First-principles data

An In atom (neighbours O at 2.02, 2.09, 2.12, 2.19 and 2.21 Å; nearest metal In at 3.17 Å; 4.44 Å from the defect) at an O vacancy holding one H (charge 0; as H on metal; the missing O was bonded to 1 In and 2 Zn; nearest metals Zn at 1.6 Å, Zn at 2.0 Å, In at 2.1 Å, Zn at 3.8 Å and In at 4.0 Å) in reduced-density amorphous InGaZnO4 (ρ = 5.24 g cm⁻³) was studied in r2SCAN (remark: a learned potential made the glass; it may ionize in a larger cell; this form is never the stable one in HSE06), where its s-channel spin population in the atom's projector augmented-wave sphere equals 0.005 electrons, its α minus β p-electron population in the atom's PAW sphere equals 0.000 electrons and its on-site d spin population (PAW sphere) equals 0.001 electrons.
Within LAK on r²SCAN geometries, an In atom (neighbours O at 2.08, 2.09, 2.14, 2.20 and 2.23 Å; nearest metal Zn at 2.92 Å; 2.09 Å from the defect) at an O vacancy with one H 2.6 Å away (charge 0; as H on metal; the missing O was bonded to 3 In; the metals nearest to the vacant site are In at 2.0 Å, In at 2.1 Å, In at 2.3 Å, Zn at 3.3 Å and Zn at 3.3 Å) in amorphous In-Zn oxide (In:Zn = 5:1) (remark: a learned potential made the glass; it may ionize in a larger cell; this form is never the stable one in HSE06) is found to have a s-channel spin population in the atom's projector augmented-wave sphere of 0.004 electrons, an α minus β p-electron population in the atom's PAW sphere of 0.003 electrons and an on-site d spin population (PAW sphere) of 0.005 electrons.
Within LAK on r²SCAN geometries, a Zn atom (neighbours O at 1.93, 1.95, 1.96 and 2.04 Å; nearest metal Zn at 2.82 Å; 4.26 Å from the defect) at an O vacancy (charge +1; the missing O was bonded to 4 Zn; nearest metals Zn at 1.8 Å, Zn at 2.1 Å, Zn at 3.1 Å, Zn at 3.2 Å and In at 3.4 Å) in amorphous In-Ga-Zn-O (In:Ga:Zn = 1:1:4) (remark: a learned potential made the glass; it may ionize in a larger cell; this form is never the stable one in HSE06) is found to have a s-channel spin population in the atom's projector augmented-wave sphere of 0.002 electrons, an α minus β p-electron population in the atom's PAW sphere of 0.001 electrons and an on-site d spin population (PAW sphere) of 0.001 electrons.
Within HSE06 on r²SCAN geometries, an O atom (neighbours Ga at 1.91 Å (which has 3 O), Zn at 1.92 Å (3 O), Zn at 2.04 Å (4 O), Zn at 2.33 Å (5 O); 3.12 Å from the defect) at an O vacancy holding one H (charge 0; as H on metal; the missing O was bonded to 1 Ga and 2 Zn; nearest metals Ga at 1.8 Å, Zn at 1.9 Å, Zn at 1.9 Å, Zn at 3.2 Å and Zn at 3.3 Å) in amorphous GaZnO_x (Ga/Zn = 1/5) (remark: a learned potential made the glass; it may ionize in a larger cell; this form is never the stable one in HSE06) is found to have a s-channel spin population in the atom's projector augmented-wave sphere of 0.011 electrons and an α minus β p-electron population in the atom's PAW sphere of 0.059 electrons.
Within HSE06 on r²SCAN geometries, an O atom (neighbours In at 2.04 Å (which has 4 O), In at 2.11 Å (4 O), In at 2.24 Å (6 O); 3.38 Å from the defect) at an O vacancy holding one H (charge 0; as H on metal; the missing O was bonded to 1 In and 2 Ga; nearest metals Ga at 1.8 Å, In at 2.2 Å, Ga at 2.3 Å, Ga at 3.3 Å and Ga at 3.7 Å) in amorphous InGaO_x (In/Ga = 1/2) (remark: a learned potential made the glass; this form is never the stable one in HSE06) is found to have a s-channel spin population in the atom's projector augmented-wave sphere of 0.009 electrons and an α minus β p-electron population in the atom's PAW sphere of 0.091 electrons.
A Zn atom (neighbours O at 1.88, 1.90 and 1.92 Å; nearest metal Ga at 2.69 Å; 3.62 Å from the defect) at an O vacancy holding one H (charge 0; as H on metal; the missing O was bonded to 3 Ga; nearest metals Ga at 2.2 Å, Ga at 2.3 Å, Ga at 2.4 Å, Ga at 2.7 Å and Zn at 3.0 Å) in amorphous Ga-Zn oxide (Ga:Zn = 2:1) was studied in HSE06 on r²SCAN geometries (remark: a learned potential made the glass; this form is never the stable one in HSE06), where its s-channel spin population in the atom's projector augmented-wave sphere equals 0.010 electrons, its α minus β p-electron population in the atom's PAW sphere equals 0.025 electrons and its on-site d spin population (PAW sphere) equals 0.016 electrons.